DFT-PBEsol run on rhombohedral Zr8C4N [R-3m] finished: ΔH_f = -0.97 eV/atom